{"compound": "tetragonal thallium tetrafluoroaluminate", "space_group": "I4/mcm, tetragonal", "system": "(110) in-plane biaxial strain of +1.5%, no out-of-plane cell relaxation", "method": "DFT-PBEsol", "energy relative to the unstrained cell [meV/atom]": 2.265, "mean in-plane stress, positive in tension [GPa]": 1.879}
{"compound": "hexagonal MoSeTe", "space_group": "P-6m2, hexagonal", "system": "(0001) biaxial strain, ε = +0.75%", "method": "rev-vdW-DF2", "energy relative to the unstrained cell [meV/atom]": 1.332, "mean in-plane stress, positive in tension [GPa]": 1.303}
{"compound": "brookite TiO2", "space_group": "Pbca", "system": "+5.4% shear strain between [010] and [001]", "method": "GFN1-xTB (tight binding)", "energy relative to the unstrained cell [meV/atom]": 5.419, "shear stress [GPa]": 3.345}
{"compound": "cubic titanium orthosilicate", "space_group": "F-43m, cubic", "system": "applied [110]–[001] shear of +1.2%", "method": "PW91", "remark": "doubtful: it includes the strain energy of another functional's geometry", "energy relative to the unstrained cell [meV/atom]": 0.226}